According to PBEsol+DMFT, a GaPt<sub>3</sub>Fe(001) slab (C2/c) (d<sub>slab</sub> = 4.4 Å) has a largest long-lived d-shell local moment in the paramagnetic state of 2.983 μ_B and a largest instantaneous d-shell magnetic moment of 3.108 μ_B. At the PBEsol+DMFT level, a Si-for-Pd substitution (site 2 of 2) in D022 Pd<sub>3</sub>Nb (on 1 of 27 sublattice sites) shows a largest long-lived d-shell local moment in the paramagnetic state of 0.242 μ_B and a largest instantaneous d-shell magnetic moment of 1.790 μ_B. According to PBEsol+DMFT, a NbVO<sub>4</sub>(110) slab (C2/m) (d<sub>slab</sub> = 3.7 Å) has a largest long-lived d-shell local moment in the paramagnetic state of 1.942 μ_B and a largest instantaneous d-shell magnetic moment of 2.145 μ_B. According to PBEsol+DMFT, Cu substituting for Mn in MnAgAl2 (P4/mmm) (1 in 8) has a largest long-lived d-shell local moment in the paramagnetic state of 2.698 μ_B and a largest instantaneous d-shell magnetic moment of 3.037 μ_B.